Computed values

[r²SCAN+rVV10] film of Cmc21 Bi2SiO5(100) on Cmc21 Bi2GeO5(100), coincidence cell 2: interfacial work of separation = 2.41 J/m², shortest nearest-neighbour distance across the interface = 2.30 angstrom, interfacial dipole = 0.147 eV
[r²SCAN+rVV10] film of Pnma SrSnO3(001) on I-42d CuGaSe2(110): interfacial work of separation = 1.14 J/m², shortest nearest-neighbour distance across the interface = 1.89 angstrom, interfacial dipole = -0.974 eV
[r²SCAN with hybrid band edges] a-La0.8P0.2O1.7–GaN interface (remark: a learned potential made the glass): valence-band offset ΔE_v (barrier for holes from GaN into La0.8P0.2O1.7) = 0.418 eV
[r²SCAN+rVV10 with HSE06 band edges] Fd-3m MgAl2O4(110) on Fm-3m SrF2(110): VBM of MgAl2O4 relative to SrF2 = 1.93 eV, CBM of MgAl2O4 relative to SrF2 = 0.126 eV
[r²SCAN+rVV10] P63/mmc PtSb(10-11) on Fm-3m MgO(100), fit 2: shortest nearest-neighbour distance across the interface = 2.25 angstrom, interfacial dipole = 1.35 eV
[r²SCAN+rVV10] film of C2/c Y2SiO5(11-1) on Immm RbO(011): interfacial work of separation = 0.890 J/m², shortest nearest-neighbour distance across the interface = 2.15 angstrom, interfacial dipole = 2.08 eV
[r²SCAN+rVV10] film of P63/mmc MoS2(0001) on Pmc21 AlGaN2(100) [wurtzite (11-20)]: interfacial work of separation = 0.381 J/m², shortest nearest-neighbour distance across the interface = 2.99 angstrom, interfacial dipole = -0.177 eV
[r²SCAN+rVV10] film of Pm-3m TbZn(110) on Fm-3m CaSe(100) (remark: this method failed a lab check: work of separation): interfacial work of separation = 0.793 J/m²
[HSE06 with spin–orbit coupling] SiGe (Ge fraction 0.59375)/SiGe (Ge fraction 0.6875) heterostructure (substrate: Si(001)): CBM of Si0.3125Ge0.6875 relative to Si0.40625Ge0.59375 = 0.0348 eV, VBM of Si0.40625Ge0.59375 relative to Si0.3125Ge0.6875 = -0.0973 eV, calculated energy gap of Si0.40625Ge0.59375 = 0.713 eV, calculated energy gap of Si0.3125Ge0.6875 = 0.651 eV
[r²SCAN+rVV10 with HSE06 band edges] I4/mcm CuAl2(110) contact on P42/mnm TiO2(100) (remark: this method failed a lab check: a barrier's change between two metals on one substrate): electron Schottky barrier = 0.437 eV, hole Schottky barrier = 2.94 eV
[r²SCAN] HgZnSnO4 (001) (space group P4122, no. 91) (remark: may be polar): surface formation energy = 1.16 J/m²
[HSE06 with spin–orbit coupling] InGaAs (In fraction 0.1875)/Al0.4375Ga0.5625As0.9375Sb0.0625 heterostructure (substrate: GaAs(001)): CBM of Al0.4375Ga0.5625As0.9375Sb0.0625 relative to In0.1875Ga0.8125As = 0.534 eV, VBM of In0.1875Ga0.8125As relative to Al0.4375Ga0.5625As0.9375Sb0.0625 = 0.196 eV, calculated energy gap of In0.1875Ga0.8125As = 1.03 eV, calculated energy gap of Al0.4375Ga0.5625As0.9375Sb0.0625 = 1.77 eV
[r²SCAN+rVV10 with HSE06 band edges] Fm-3m NaBr(100) on I-42d AgAlSe2(101), fit 3: VBM of NaBr relative to AgAlSe2 = -1.37 eV, CBM of NaBr relative to AgAlSe2 = 1.66 eV
[r²SCAN] Ti2WB2 (space group Cmmm, no. 65), partner: Cu(111): W_adh with Cu(111) (DFT, r²SCAN) = 3.30 J/m²
[r²SCAN with HSE06 band edges] RuO2–Ge(110) interface (remark: this method failed a lab check: a barrier's change between two nitrides or other such compounds on Si or Ge): electron Schottky barrier = 0.575 eV, hole Schottky barrier = 0.0780 eV
[r²SCAN+rVV10 with HSE06 band edges] I4/mmm SnF4(001) on I-42d CuInSe2(110): VBM of SnF4 relative to CuInSe2 = -5.21 eV, CBM of SnF4 relative to CuInSe2 = -0.405 eV
[r²SCAN+rVV10 with HSE06 band edges] C2/m SrBi2O4(100)/Fm-3m LiI(110) interface: VBM of SrBi2O4 relative to LiI = -0.920 eV, CBM of SrBi2O4 relative to LiI = -2.35 eV
[PBEsol with HSE06's edges] Pt3InSn (space group R-3m), partner: GaN(10-10): Φ_Bn on GaN(10−10) (PBEsol, HSE06 band edges) = 1.68 eV, PBEsol p-SBH for a contact to GaN(10−10) with HSE06 band-edge positions = 1.52 eV
[r²SCAN+rVV10 with HSE06 band edges] Cmce Bi2TeO6(110)/R-3m MgAl2Se4(0001) interface: VBM of Bi2TeO6 relative to MgAl2Se4 = -1.53 eV, CBM of Bi2TeO6 relative to MgAl2Se4 = -0.523 eV
[r²SCAN+rVV10] Fm-3m LiCl(100) on Pmc21 ScAlN2(100) [wurtzite (11-20)], fit 3: interfacial work of separation = 0.716 J/m², shortest nearest-neighbour distance across the interface = 1.91 angstrom, interfacial dipole = 0.369 eV
[r²SCAN+rVV10 with HSE06 band edges] P42/nmc HfO2(001)/P42/mnm SnO2(100) interface: VBM of HfO2 relative to SnO2 = -0.191 eV, CBM of HfO2 relative to SnO2 = 3.26 eV
[r²SCAN] CsBeP (space group P63/mmc, no. 194): ΔH_f = -0.46 eV/atom
[r²SCAN+rVV10 with HSE06 band edges] Cmcm SrSn(010) contact on Fm-3m CaF2(111) (remark: this method failed a lab check: a barrier's change between two metals on one substrate): electron Schottky barrier = 1.53 eV, hole Schottky barrier = 7.96 eV
[r²SCAN+rVV10] film of P-3m1 Mg3Sb2(0001) on P63/mmc K3Bi(10-10), coincidence cell 2: interfacial work of separation = 0.522 J/m², shortest nearest-neighbour distance across the interface = 2.78 angstrom, interfacial dipole = 1.20 eV